Q: What does TASK give for W on Hf's site near the interface of amorphous HfO2 on monolayer WS2 (2.2 Å into the amorphous HfO2 from interface 1, at a site bonded to 7 O) (remark: one site in one model; one charge is only metastable; not converged with the cell's size; its depth differs with its charge; the same calculation in HSE06 missed its lab check)?
A: The Et − EV (+2/+1, ML WS₂) is 1.89 eV.